Computed values

4H-SiC (P63mc), vanadium (V, which isn't a vacancy) on Si's site next to interstitial H, 4H polytype, charge +1, spin 1/2, on the quasi-cubic site of Si, about C1 symmetry
functional: r2SCAN on HSE06 geometries
net spin on all the C atoms: 0.03 electrons
net spin on all the H atoms: 0.03 electrons
net spin on all the Si atoms: 0.05 electrons
net spin on all the V atoms: 0.90 electrons